Simulation summary

We ran GGA-PBEsol on Pt$_7$Cu$_2$ (space group P$\bar{3}$1m) and found that its density of states within about 0.4 eV of the Fermi level is 1.098 states/eV per atom.

When a Ta dopant on a Mg site (Ta$_{\mathrm{Mg}}$) (site 1 of 2) in Mg$_2$SiO$_4$ (space group P$\bar{3}$m1) (1 in 8) is calculated with r²SCAN, the substitution energy is 4.90 eV.

We ran PET-OMat-S (machine-learned potential) on a Ge dopant on a Ga site (Ge$_{\mathrm{Ga}}$) in TaRuRhGa (space group I$\bar{4}$m2) (1 in 8) and found that its substitution energy is 0.52 eV.

When a CrRh$_3$(11$\bar{2}$0) slab (space group P$\bar{6}$m2) (5.3 Å film) is calculated with r²SCAN, the density of states within about 0.2 eV of the Fermi level is 1.463 states/eV per atom.